Calculated properties

compound & symmetry & case & method & remark & result \\
\hline
Sr2Ni2SnSi3 & Cm & +1.5% uniaxial strain along [100] & vdW-DF-C09 & - & DOS within ~0.4 eV of E$_F$ 0.464 states/eV per atom \\
Co$_2$Cu$_2$Ni & P1, #1 & - & optPBE-vdW & - & DOS within ~0.4 eV of E$_F$ 1.051 states/eV per atom; electron spin polarization in an energy window around E$_F$ -63.22 %; largest local magnetic moment (spin contribution) 1.558 μ_B \\
ZrNH & P42/mmc & - & GGA-PBEsol & - & DOS within ~0.4 eV of E$_F$ 0.120 states/eV per atom; energy relative to the ordered F-43m structure 237.5 meV per atom \\
PdRh$_3$Ni$_4$As$_2$P$_2$ & Pmm2, #25 & - & HSE12 & - & DOS within ~0.4 eV of E$_F$ 0.243 states/eV per atom \\
C$_{18}$H$_{10}$Cl$_2$P$_2$O$_4$ & P2$_1$/c, #14 & - & optB86b-vdW & - & DOS within ~0.4 eV of E$_F$ 0.076 states/eV per atom \\
Zr$_4$ZnCdO & P-1, #2 & - & SOGGA & - & DOS within ~0.4 eV of E$_F$ 0.814 states/eV per atom \\
Cr$_3$MnSe$_8$ & R-3m, #166 & under biaxial strain of -1.5% in the (0001) plane & r2SCAN-L & - & DOS within ~0.4 eV of E$_F$ 0.485 states/eV per atom; electron spin polarization in an energy window around E$_F$ 65.04 %; largest local magnetic moment (spin contribution) 3.063 μ_B \\
Nb3Si5C8 & P3m1 & - & WC & - & DOS within ~0.4 eV of E$_F$ 0.349 states/eV per atom \\
MnCo$_3$Ga$_2$ & P-3m1, #164 & - & TPSS & - & DOS within ~0.4 eV of E$_F$ 0.615 states/eV per atom; electron spin polarization in an energy window around E$_F$ 36.08 %; largest local magnetic moment (spin contribution) 2.950 μ_B \\
MoWCoNi$_2$Si$_4$ & C2, #5 & pressure: 12 GPa & r²SCAN & - & DOS within ~0.4 eV of E$_F$ 0.429 states/eV per atom \\
Ti$_3$Co$_3$RuAl & C222$_1$, #20 & - & GGA-PBEsol & - & DOS within ~0.4 eV of E$_F$ 0.786 states/eV per atom; electron spin polarization in an energy window around E$_F$ 20.94 %; largest local magnetic moment (spin contribution) 0.713 μ_B \\
Ba$_2$CaCu$_2$Tl$_2$O$_8$ & I4/mmm, #139 & +1.6% strain applied along the [100] axis & WC & - & DOS within ~0.4 eV of E$_F$ 0.163 states/eV per atom \\
monoclinic violet tungsten oxide & - & under biaxial strain of -0.75% in the (001) plane & MS-PBEl & - & DOS within ~0.4 eV of E$_F$ 0.184 states/eV per atom \\
Pb$_5$Ge$_6$C & P3m1, #156 & at the lattice parameters of Sn$_5$Ge$_6$C & GGA-PBEsol & - & DOS within ~0.4 eV of E$_F$ 0.298 states/eV per atom \\
Fe$_4$CoNi$_{15}$ & P4/mmm, #123 & pressure: 6 GPa & HSE06 & - & DOS within ~0.4 eV of E$_F$ 0.222 states/eV per atom; electron spin polarization in an energy window around E$_F$ -9.96 %; largest local magnetic moment (spin contribution) 3.524 μ_B \\
RhSn$_4$ & P3$_1$21, #152 & pressure: 2 GPa & r²SCAN & - & DOS within ~0.4 eV of E$_F$ 0.281 states/eV per atom \\
HfMn$_2$Ga$_5$ & I4/mmm, #139 & magnetic moments reversed on every other (101) plane & BEEF-vdW & - & DOS within ~0.4 eV of E$_F$ 0.732 states/eV per atom; largest local magnetic moment (spin contribution) 2.924 μ_B \\
Ir5Co & Amm2 & spins up-up-down-down & LDA (VWN) & - & DOS within ~0.4 eV of E$_F$ 1.310 states/eV per atom; largest local magnetic moment (spin contribution) 0.820 μ_B \\
Ag$_3$Au$_3$In$_2$ & C2, #5 & under biaxial strain of +2% in the (001) plane & r²SCAN & doubtful & DOS within ~0.4 eV of E$_F$ 0.307 states/eV per atom; energy relative to the unstrained structure 3.238 meV per atom \\
Sc2Zr6AsP3 & Amm2 & - & GGA-PBEsol & - & DOS within ~0.4 eV of E$_F$ 0.589 states/eV per atom \\
Pb$_3$SnHg$_2$Te$_6$ & P3m1, #156 & - & OFR2 & - & DOS within ~0.4 eV of E$_F$ 0.317 states/eV per atom \\
VMo2TaSe8 & P3m1 & +1.5% uniaxial strain along [11-20], other dimensions held & r2SCAN+rVV10 & - & DOS within ~0.4 eV of E$_F$ 0.199 states/eV per atom; electron spin polarization in an energy window around E$_F$ -6.22 %; largest local magnetic moment (spin contribution) 1.161 μ_B; energy relative to the unstrained structure 2.389 meV per atom; stress along the uniaxial loading direction (positive for tension) 2.366 GPa \\
Cd$_3$Zn$_3$SeTe$_5$ & P2/m, #10 & - & GGA-PBEsol & - & DOS within ~0.4 eV of E$_F$ 0.376 states/eV per atom \\
Ta$_6$NbMo$_5$ & Immm, #71 & - & vdW-DF3-opt1 & - & DOS within ~0.4 eV of E$_F$ 0.874 states/eV per atom \\
PdNi$_6$Au$_3$Sn$_2$ & P-3m1, #164 & - & vdW-DF & - & DOS within ~0.4 eV of E$_F$ 0.789 states/eV per atom \\
PdPt$_3$Si$_4$ & Cm, #8 & - & GGA-PBEsol & - & DOS within ~0.4 eV of E$_F$ 0.246 states/eV per atom; energy relative to the ordered Pm structure 1.323 meV per atom \\
Nb$_3$VAs$_4$Te$_4$ & C2, #5 & pressure: 8 GPa & r²SCAN & - & DOS within ~0.4 eV of E$_F$ 0.498 states/eV per atom; electron spin polarization in an energy window around E$_F$ 28.78 %; largest local magnetic moment (spin contribution) 1.839 μ_B \\
Ir$_2$P$_5$O$_{12}$ & C2/m, #12 & - & GGA-PBEsol & doubtful: the average over energy may be far from the value at the Fermi level itself, and can even change the other way & DOS within ~0.4 eV of E$_F$ 0.137 states/eV per atom \\
Sn$_4$SeS$_3$Te$_4$ & Cm, #8 & sheared by +3.6% between the [010] and [100] axes & HSE06+D3(BJ) & - & DOS within ~0.4 eV of E$_F$ 0.098 states/eV per atom \\
Hf3TiTa4Si4 & Amm2 & -2% uniaxial strain along [010] & TPSS & - & DOS within ~0.4 eV of E$_F$ 0.494 states/eV per atom \\
Cr11Si5 & Pm-3m & - & r²SCAN & doubtful & DOS within ~0.4 eV of E$_F$ 0.570 states/eV per atom; electron spin polarization in an energy window around E$_F$ -94.00 %; VRH shear modulus G 67.78 GPa; Young's modulus E in the Hill approximation 175.4 GPa; stiffness matrix element C11 213.6 GPa; stiffness matrix element C12 105.7 GPa \\
TaCoSi & P4/nmm, #129 & - & GGA-PBEsol & - & DOS within ~0.4 eV of E$_F$ 0.649 states/eV per atom; energy relative to the ordered F-43m structure 534.9 meV per atom \\